First-principles data

ZrVPt4Ga2 [P-6m2], 1 + 1 superlattice by DFT (PBEsol) → formation energy -0.73 eV per atom
Fe1 Nb1 Ta1 [Fmmm] by HSE06 hybrid DFT → formation energy 0.36 eV per atom
Hf2 Ir3 [I4/mmm] by PET-OMAD-S (machine-learned potential) → formation energy -0.64 eV per atom
Al1 Co2 Y1 Zr1 [Imm2] by TM (remark: doubtful: it includes the strain energy of another functional's geometry) → formation energy -0.33 eV per atom
wolframite-type MgMoO4 by r2SCAN meta-GGA → formation energy -2.54 eV per atom; vs measured: MgMoO4 (C2/m): formation enthalpy -1400.1 kJ/mol (298 K)
GaBiAl2O6 [R3], 2 + 2 superlattice by HSE06 hybrid DFT → formation energy -2.25 eV per atom
Cd1 Pb2 S3 [Immm] by DFT (PBEsol) → formation energy -0.54 eV per atom
CsAuHgTeSe [Pmma], 2 + 2 superlattice by HSE06 hybrid DFT → formation energy -0.61 eV per atom
Ge2 Nb2 Ru3 [R3m] by vdW-DF2 (remark: doubtful: it includes the strain energy of another functional's geometry) → formation energy -0.16 eV per atom
Co1 Ir2 Mo1 [P4/mmm] by rVV10 (remark: doubtful: it includes the strain energy of another functional's geometry) → formation energy -0.13 eV per atom
Al1 As4 Ga1 In2 [Cm] by PET-OMAD-S (machine-learned potential) → formation energy -0.26 eV per atom
Ta4ReWMnCr [Pmm2], 1 + 1 superlattice by DFT-LDA (remark: doubtful: it includes the strain energy of another functional's geometry) → formation energy -0.16 eV per atom
Mo2RuPtSi2 [P21/c], 2 + 2 superlattice by PET-MAD-S 1.6 (machine-learned potential) → formation energy -0.45 eV per atom
S1 Sc2 Zn1 [Cmcm] by PET-MAD-S 1.6 (machine-learned potential) → formation energy -1.25 eV per atom
CrB-type YGe [Cmcm] by vdW-DF-C09 (remark: doubtful: it includes the strain energy of another functional's geometry) → formation energy -1.00 eV per atom
Au1 Cs2 Cu1 Te2 [C2/m] by DFT (PBEsol) → formation energy -0.60 eV per atom
In1 Sc1 Te2 [P-6m2], (2,2) superlattice by DFT (PBEsol) → formation energy -0.78 eV per atom
C1 La2 Mg1 N1 [Cmmm], (1,1) superlattice by PET-OMAD-S (machine-learned potential) → formation energy -0.42 eV per atom
As1 P1 S4 Sc6 [Pmmn], (2,2) superlattice by DFT (PBEsol) → formation energy -1.85 eV per atom
Ga4 N2 P1 Sb1 [I-4] by MACE-MPA-0 (machine-learned potential) → formation energy -0.12 eV per atom
CaMgZn2O2S2 [P3m1], 2 + 2 superlattice by r2SCAN meta-GGA → formation energy -1.90 eV per atom
N2 Sc1 Y1 [P4/mmm], (3,3) superlattice by r2SCAN meta-GGA → formation energy -2.06 eV per atom
orthorhombic Cu2GeSe3 by HSE06 hybrid DFT (remark: doubtful: it includes the strain energy of another functional's geometry) → formation energy -0.35 eV per atom; vs measured: formation enthalpy -174.5 kJ/mol, or -0.3014 eV/atom (298 K, EMF)
YSeS [Pmmn], 2 + 2 superlattice by DFT (PBEsol) → formation energy -1.67 eV per atom